Cl2 Cs2 H6 O6 Te1 (P2_1/c) / r2SCAN / vibrational free energy at 50 K: 140 meV atom⁻¹ / vibrational free energy at 100 K: 137 meV atom⁻¹ / vibrational free energy at 200 K: 123 meV atom⁻¹ / vibrational free energy at 298 K: 104 meV atom⁻¹ / vibrational free energy at 600 K: 13 meV atom⁻¹ / vibrational free energy at 1000 K: -154 meV atom⁻¹
NbRh3 (Pm-3m) / r2SCAN / vibrational free energy at 50 K: 32 meV atom⁻¹ / vibrational free energy at 100 K: 29 meV atom⁻¹ / vibrational free energy at 200 K: 13 meV atom⁻¹ / vibrational free energy at 298 K: -14 meV atom⁻¹ / vibrational free energy at 600 K: -141 meV atom⁻¹ / vibrational free energy at 1000 K: -368 meV atom⁻¹
Cu1 La3 S7 Sn1 (P6_3) / r2SCAN / vibrational free energy at 50 K: 34 meV atom⁻¹ / vibrational free energy at 100 K: 30 meV atom⁻¹ / vibrational free energy at 200 K: 11 meV atom⁻¹ / vibrational free energy at 298 K: -18 meV atom⁻¹ / vibrational free energy at 600 K: -149 meV atom⁻¹ / vibrational free energy at 1000 K: -382 meV atom⁻¹
O9 Sc1 V3 (C2/c) / r2SCAN / vibrational free energy at 50 K: 75 meV atom⁻¹ / vibrational free energy at 100 K: 73 meV atom⁻¹ / vibrational free energy at 200 K: 62 meV atom⁻¹ / vibrational free energy at 298 K: 44 meV atom⁻¹ / vibrational free energy at 600 K: -46 meV atom⁻¹ / vibrational free energy at 1000 K: -218 meV atom⁻¹